{"compound": "Ru6MnTa5", "space_group": "Immm, No. 71", "method": "r²SCAN + SOC", "orbital magnetic moment of manganese with spins along c [μ_B]": 0.019, "orbital moment per Mn atom (M ∥ a) [μ_B]": 0.020}